Within r2SCAN+rVV10, HfCl4 adsorbed on a full inhibitor layer of acetic acid (bound by AcOH → C2H3O2* + ½ H2; 6.8 per nm²), less one molecule per cell, on bare Co(0001) (1.47 nm² cell) (remark: not checked against measurements; the inhibitors move aside, over an unknown barrier) is found to have a molecular adsorption energy (negative if bound) of -2.28 eV.
Dicarbonyl(methylcyclopentadienyl)(nitrosyl)molybdenum adsorbed on a full inhibitor layer of acetic acid (bound by AcOH + NH2* → C2H3O2* + NH3; 4.3 per nm²), less one molecule per cell, on amorphous Si3N4 with 4.3 NH2 and 4.3 NH per nm² (1.16 nm² cell) was studied in HSE06-D3(BJ)//r2SCAN+rVV10 (remark: not checked against measurements; one patch of a glass that a learned potential made; the slab has a lower form), where its molecular adsorption energy (negative if bound) equals -0.90 eV.
Within rev-vdW-DF2//r2SCAN+rVV10, MoO2Cl2 adsorbed on a full inhibitor layer of butylamine (bound by BuNH2 → C4H10N* + ½ H2; 5.9 per nm²), less one molecule per cell, on clean Mo(110) surface (1.54 nm² supercell) (remark: not checked against measurements; it binds more strongly between the inhibitors; the adsorbed precursor is ionized, so this holds only at about one per cell) is found to have a molecular adsorption energy (negative if bound) of -0.82 eV.
MoO2Cl2 adsorbed on a full inhibitor layer of trimethoxy(propyl)silane (bound by Si(nPr)(OMe)3 + H* → SiC5H13O2* + CH4O; 2.8 per nm²), less one molecule per cell, on amorphous SiO2 with 4.1 OH per nm² (1.45 nm² cell) was studied in r2SCAN+rVV10 (remark: not checked against measurements; one patch of a glass that a learned potential made; the slab has a lower form), where its molecular adsorption energy (negative if bound) equals -0.84 eV.
Within optB88-vdW//r2SCAN+rVV10, HfCl4 adsorbed on a full inhibitor layer of (dimethylamino)trimethylsilane (bound by SiMe3(NMe2) + H* → SiC3H9* + C2H7N; 2.5 per nm²) on a-HfO2 (6.7 OH/nm²) (1.19 nm² supercell) (remark: not checked against measurements; one patch of a glass that a learned potential made) is found to have a molecular adsorption energy (negative if bound) of -1.13 eV.
Within optB88-vdW//r2SCAN+rVV10, Mo(CO)6 adsorbed on a full inhibitor layer of bis(dimethylamino)dimethylsilane (bound by SiMe2(NMe2)2 + H* → SiC4H12N* + C2H7N; 1.8 per nm²) on amorphous Al2O3 with 7.2 OH per nm² (1.11 nm² cell) (remark: not checked against measurements; one patch of a glass that a learned potential made; the slab has a lower form) is found to have a molecular adsorption energy (negative if bound) of -0.71 eV.
Within rev-vdW-DF2//r2SCAN+rVV10, Mo(CO)6 adsorbed on a full inhibitor layer of (dimethylamino)trimethylsilane (bound by SiMe3(NMe2) → SiC5H14N* + ½ H2; 2.0 per nm²), less one molecule per cell, on clean W(110) surface (1.48 nm² supercell) (remark: not checked against measurements) is found to have a molecular adsorption energy (negative if bound) of -0.55 eV.
Within optB88-vdW//r2SCAN+rVV10, aniline adsorbed on bare Ru(0001) (1.01 nm² cell) (remark: not checked against measurements) is found to have a molecular adsorption energy (negative if bound) of -2.75 eV.
Within rev-vdW-DF2//r2SCAN+rVV10, HfCl4 adsorbed on a full inhibitor layer of butylphosphonic acid (bound by BuPO3H2 → PC4H10O3* + ½ H2; 5.4 per nm²), less one molecule per cell, on clean Cu(111) surface (1.48 nm² supercell) (remark: not checked against measurements; the adsorbed precursor has a lower state, perhaps behind a barrier; the reference layer relaxed to a lower form) is found to have a molecular adsorption energy (negative if bound) of -0.26 eV.
HfCl4 adsorbed on a full inhibitor layer of acetylacetone (enol) (bound by Hacac + OH* → C5H7O2* + H2O; 4.1 per nm²), less one molecule per cell, on amorphous MoO3 with 4.1 OH per nm² (a model of molybdenum's native oxide) (1.46 nm² cell) was studied in r2SCAN+rVV10 (remark: not checked against measurements; a better pose may have been missed; one patch of a glass that a learned potential made; the inhibitor has turned some surface atoms into loose molecules, and may etch; the reference layer relaxed to a lower form), where its molecular adsorption energy (negative if bound) equals -1.14 eV.
Bis(ethylcyclopentadienyl)ruthenium adsorbed on a full inhibitor layer of butylphosphonic acid (bound by BuPO3H2 + H* → PC4H10O3* + H2; 5.1 per nm²) on 2×1-reconstructed Si(100) with both atoms of each dimer terminated by one H apiece (1.18 nm² supercell) was studied in optB88-vdW//r2SCAN+rVV10 (remark: not checked against measurements), where its molecular adsorption energy (negative if bound) equals -0.84 eV.